DFT results

At the HSE06-D3(BJ)//r2SCAN+rVV10 level, the reaction O-SiMe3* + Hf(NEtMe)4 → O-Hf(NEtMe)3* + SiMe3(NEtMe) (inhibitor's displacement; following O-H* + SiMe3(NMe2) → O-SiMe3* + HNMe2; the grafted Si is bonded to one O of the surface) on α-cristobalite SiO₂(101) surface with a single-silanol density of 4.9 nm⁻² (lateral cell area of 1.63 nm²) (remark: not checked against measurements; a higher saddle may lie on the way; includes a rearrangement after desorption) shows an overall activation energy, largest rise from any state to a later one, with desorption included of 2.55 eV. According to r2SCAN+rVV10 on rescaled rev-vdW-DF2 geometries, out-diffusion of nitrogen at the (111) face of iridium (adsorbate density 5.2 N nm⁻² (3/cell), subsurface-to-surface path of the weakest-bound atom between its lowest-energy sites, initial depth up to 2.15 Å, remaining adsorbates on the surface) (remark: not checked against measurements) has an energy barrier for the entire pathway, neglecting zero-point vibrational energy of 0.57 eV. At the rev-vdW-DF2//r2SCAN+rVV10 level, the reaction O-H* + SiH2(NEt2)2 → O-SiH2(NEt2)* + HNEt2 (first ligand exchange) on Si(100)-(2×1) with one OH and one H per dimer, all OH on the same side of the dimer row (lateral cell area of 1.18 nm²) (remark: r2SCAN+rVV10 missed its lab check on barriers) shows an overall activation energy, largest rise from any state to a later one, with desorption included of 0.46 eV. At the rev-vdW-DF2//r2SCAN+rVV10 level, the ligand transfer F* + AlCl(CH3)2 → Cl* + AlF(CH3)2, which hands Cl to a top Hf atom (originally bonded to 5 F and 3 O; already with 2 Cl in place of as many F; already 2.8 Å from its original site) on fluorinated monoclinic HfO₂(1̄11) surface at a F coverage of 18.3 nm⁻² (A = 1.31 nm² per surface cell) (remark: r2SCAN+rVV10 missed its lab check on barriers; no saddle was found; the barrier from the intact adsorbed state is unknown; the starting surface has a lower form; the surface is metastable, as it has a lower form) shows an overall energy barrier, desorption included (largest energy rise from any state to any later state) of 1.38 eV.